Computed values

## Ir3Ga2Al in P4/mmm
hybrid DFT (HSE06) results
lowest Γ-point phonon frequency excluding acoustic modes (imaginary reported as negative): 73.80 1/cm

## Co2PtPdSi2 in P4mm
vdW-DF3-opt1 results
lowest Γ-point phonon frequency excluding acoustic modes (imaginary reported as negative): 101.9 1/cm

## YB in Cmcm
HSE03 results
lowest Γ-point phonon frequency excluding acoustic modes (imaginary reported as negative): 135.3 1/cm

## AgKGeCl$_6$ in F-43m
DFT (r2SCAN) results
lowest Γ-point phonon frequency excluding acoustic modes (imaginary reported as negative): -93.17 1/cm

## Pd$_2$Ti in I4/mmm
PET-MAD-S 1.6 (machine-learned potential) results
lowest Γ-point phonon frequency excluding acoustic modes (imaginary reported as negative): 135.7 1/cm

## LiLaRhSb in F-43m
DFT-PBEsol results
lowest Γ-point phonon frequency excluding acoustic modes (imaginary reported as negative): 99.46 1/cm
direction-averaged lattice contribution to the thermal conductivity at 300 K: 1.737 W/(m·K)
mean phonon thermal conductivity κ$_{ph}$ at 300 K, excluding phonon-isotope scattering: 1.747 W/(m·K)
refractive index difference n$_e$ − n$_o$: 0.000

## Al$_3$AgSb$_2$Te$_2$ in P-4m2
PET-MAD-S 1.6 (machine-learned potential) results
lowest Γ-point phonon frequency excluding acoustic modes (imaginary reported as negative): 38.09 1/cm
direction-averaged lattice contribution to the thermal conductivity at 300 K: 4.559 W/(m·K)
in-plane (⊥ c) lattice thermal conductivity at 300 K: 5.647 W/(m·K)
κ$_L$,c(300 K): 2.382 W/(m·K)
mean phonon thermal conductivity κ$_{ph}$ at 300 K, excluding phonon-isotope scattering: 4.617 W/(m·K)

## Al$_5$GaPAs$_5$ in P3m1
DFT (r2SCAN) results
lowest Γ-point phonon frequency excluding acoustic modes (imaginary reported as negative): 45.02 1/cm
mean high-frequency relative permittivity: 8.490
directionally averaged long-wavelength refractive index: 2.914